Calculated properties

Ta₃Ru₄Al in P4/mmm by r2SCAN+SOC → calculated energy band gap 0.00 eV